Calculated properties

r2SCAN+rVV10 gives N,N'-diisopropyl-N'',N''-dimethylguanidine adsorbed on α-cristobalite SiO2(101) with 4.9 single silanols per nm² (not dissociated, surface concentration 0.61E14 cm-2) (remark: at best metastable, as a reacted form is lower in r2SCAN+rVV10) a shortest donor-H-to-acceptor distance in O-H···N hydrogen bonds from the surface of 1.47 Å and a largest change in C-N bond length on adsorption of -0.022 Å.